Simulation summary

| Formula | Theory | Remark | Result |
|---|---|---|---|
| Al0.3125Ga0.6875As0.125Sb0.875/InAs on InAs(001) | HSE06 + spin-orbit coupling | - | Ec(InAs) - Ec(Al₀.₃₁₂₅Ga₀.₆₈₇₅As₀.₁₂₅Sb₀.₈₇₅) -1.039 eV; Ev(Al₀.₃₁₂₅Ga₀.₆₈₇₅As₀.₁₂₅Sb₀.₈₇₅) - Ev(InAs) 0.421 eV; calculated band gap Eg of Al₀.₃₁₂₅Ga₀.₆₈₇₅As₀.₁₂₅Sb₀.₈₇₅ 0.918 eV; calculated band gap Eg of InAs 0.300 eV |
| MgS₀.₈₁₂₅Te₀.₁₈₇₅/MgS₀.₅Se₀.₅ heterojunction, strained to InP (001) | HSE06 + spin-orbit coupling | - | Ec(MgS₀.₅Se₀.₅) - Ec(MgS₀.₈₁₂₅Te₀.₁₈₇₅) -0.090 eV; Ev(MgS₀.₈₁₂₅Te₀.₁₈₇₅) - Ev(MgS₀.₅Se₀.₅) 0.603 eV; calculated band gap Eg of MgS₀.₈₁₂₅Te₀.₁₈₇₅ 3.276 eV; calculated band gap Eg of MgS₀.₅Se₀.₅ 3.788 eV |
| Sn(100)–zircon-structured ScPO₄(100) interface | r²SCAN+rVV10 | - | interfacial distance 2.47 Å |
| Im-3m Li(111) on P-3m1 MgO2H2(0001) | r²SCAN+rVV10 with HSE06 band edges | this method failed a lab check: a barrier's change between two metals on one substrate | electron injection barrier 0.58 eV; hole injection barrier 5.97 eV |
| a-Sc₀.₉Al₀.₁O₁.₂₉N₀.₁₄/4H-SiC gate stack | r²SCAN with hybrid band edges | a learned potential made the glass; this method failed a lab check: barrier for electrons | conduction-edge offset (Sc₀.₉Al₀.₁O₁.₂₉N₀.₁₄ relative to 4H-SiC) 0.417 eV |
| a-HfSiO₄ with a crystalline Ti₃Ag metal gate, with 7 interfacial O atoms per nm² | r2SCAN | a learned potential made the glass; this method failed its lab check | effective metal work function 4.016 eV |
| Ni(001)–calcite-structured CaCO₃(101̄4) interface | r²SCAN+rVV10 | - | interfacial distance 2.05 Å |
| Pa-3 PdAs2(111) on P63/mmc BN(0001) | r²SCAN+rVV10 | - | shortest nearest-neighbour distance across the interface 2.62 Å; interfacial dipole 1.25 eV |
| a-Al₂O₃ with a crystalline CrMo metal gate, with 4.5 interfacial O atoms per nm² | r2SCAN | a learned potential made the glass; this method failed its lab check | effective metal work function 4.318 eV |
| PdPb₂/SiGe(001) interface | r²SCAN with HSE06 band edges | this method failed its lab check | electron injection barrier 0.76 eV; hole injection barrier 0.27 eV |
| tetragonal MgF₂(101) grown on cubic Ir(111) | r²SCAN+rVV10 | an idealized interface; this method failed its lab check | inverse interface capacitance with both electronic and lattice screening -2.4 m²/F; relaxed-ion interfacial contribution to the equivalent oxide thickness -0.8 Å |
| P212121 BaGeO3(001) on Fm-3m SrO(100) | r²SCAN+rVV10 with HSE06 band edges | - | Ev(BaGeO₃) - Ev(SrO) -1.91 eV; Ec(BaGeO₃) - Ec(SrO) -1.18 eV |
| amorphous SiO₂/largely crystalline HfO₂ with a mixed oxide layer of 75% Gd and 25% Th | r2SCAN | a learned potential made the glass | Vth shift -0.355 V; added thickness 2.784 Å; energy per cation with respect to the bulk crystalline oxide 0.040 eV |
| orthorhombic ScSi(010)/half-Heusler NbFeSb(110) contact | r²SCAN+rVV10 with HSE06 band edges | this method failed a lab check: a barrier's change between two metals on one substrate | electron injection barrier 0.70 eV; hole injection barrier 0.56 eV |
| rhombohedral RbTbS₂(101̄4)/cubic InP(110) heterostructure | r²SCAN+rVV10 with HSE06 band edges | 4f levels left out | Ev(RbTbS₂) - Ev(InP) -0.94 eV; Ec(RbTbS₂) - Ec(InP) 0.80 eV |
| KNbO₃/SrZr₀.₂₅Ti₀.₇₅O₃ heterojunction, strained to KNbO₃ (001) | a dielectric-dependent hybrid + spin-orbit coupling | - | Ev(KNbO₃) - Ev(SrZr₀.₂₅Ti₀.₇₅O₃) 0.074 eV; calculated band gap Eg of KNbO₃ 2.889 eV; calculated band gap Eg of SrZr₀.₂₅Ti₀.₇₅O₃ 3.669 eV |